Calculations on BaSr2LaPt (space group P4/mmm, no. 123) with r2SCAN yield a density of states at the Fermi level with spin-orbit coupling of 0.79 per eV per atom.

Calculations on IrZn4 (space group C2/c, no. 15) with r2SCAN yield a Bader partial charge averaged over Ir sites of -1.15 e and a Bader partial charge averaged over Zn sites of 0.29 e.

Calculations on CmS2 (space group P2_1/c, no. 14) with r2SCAN yield an average Bader charge of Cm of 1.86 e and a Bader partial charge averaged over S sites of -0.93 e.

With r2SCAN, we obtain for MnPt5Ge (space group P4/mmm, no. 123) a (ρλ)_max (worst transport axis) of 12.8 ×10⁻¹⁶ Ω m² and a spin polarisation of the current of 26 %.

With r²SCAN+U, we obtain for Li8NpO6 (space group R-3) a total magnetic moment per atom of 0.20 μB/atom.

With r2SCAN, we obtain for CaCuAu4Ga2 (space group R-3m, no. 166) a bare Drude plasma energy of 6.26 eV, a lowest principal unscreened plasma frequency of 4.09 eV, a lowest plasmon excitation energy of 11.69 eV, a negative of the ratio of the real to the imaginary part of the permittivity at 633 nm of 0.89, a solar-weighted absorptance of an optically thick sample of 28 % and a T_lum (film thickness 10 nm) of 31 %.

With r²SCAN+rVV10, we obtain for C8H10Br3Cu2NO2 (space group P-1, no. 2) a shear modulus G of 5.4 GPa, a Young's modulus E of 14.6 GPa, a Poisson ratio of 0.36, a crystal density of 2.77 g cm⁻³, a bulk modulus under hydrostatic loading of 15.7 GPa and an elastic anisotropy (universal index) of 8.0.

With r2SCAN, we obtain for pyrochlore Lu2Ru2O7 an energy offset ΔE to the next same-spin valence band of 0.02 eV.

Calculations on Ba2CaH6 (space group P-3m1, no. 164) with r2SCAN yield an atomic volume of 16.2 A^3/atom.

With HSE06, we obtain for K2Li2NpS4 (space group C2/m, no. 12) a computed minimum direct energy gap of 2.66 eV.

With r²SCAN+rVV10 shifted to the HSE06 gap, we obtain for NbPS6 (space group I4_1/acd, no. 142) a refractive index in the long-wavelength limit of 2.45, a high-frequency dielectric constant of 6.02, a refractive index n (λ = 589 nm) of 2.78, a long-wavelength Δn of 0.020, a birefringence (λ = 589 nm) of 0.065 and an absorption threshold for vertical transitions at α = 1 μm⁻¹ of 1.69 eV.

With r²SCAN+U, we obtain for Ba2NpO2(PO4)2 (space group C2/m, no. 12) an energy above the hull (EAH) of 0.0 meV/atom and a crystal density of 5.20 g cm⁻³.

With r2SCAN, we obtain for TiPd2Au (space group P4/mmm, no. 123) an unsigned quadrupole coupling constant (QCC) of Pd of 89.1 MHz and a max. NQR freq. (Pd) of 26.7 MHz.

With r2SCAN, we obtain for Ir2TaIn (space group P4/mmm, no. 123) an ε2^inter(0.5 eV) of 30, an ε2^inter(0.75 eV) of 19, an ε2^inter(1 eV) of 16, an ε2^inter(1.25 eV) of 18, an ε2^inter(1.5 eV) of 20 and an ε2^inter(2 eV) of 29.

Calculations on LaNi (space group Cmcm, no. 63) with r2SCAN yield a volume-normalized absorption cross section of a small nanosphere in water (400–700 nm) of 15 μm²/μm³ and a volume-normalized absorption cross section of a small nanosphere in water (700–1350 nm) of 5.1 μm²/μm³.

With r2SCAN, we obtain for HfZrNiSi2 (space group C2/m, no. 12) an average interband dielectric loss factor ε″ over the 800–2500 nm band of 27.